DFT results

* substitutional Al on the Hf site in amorphous Hf41Si11N48, average over sites: PBEsol on r²SCAN geometries (remark: not checked against measurements; a learned potential made the glass; some hops end in hardly any well; sites were chosen for an easy hop of the host's atom) barrier to hop into a neighbouring Hf vacancy 0.67 eV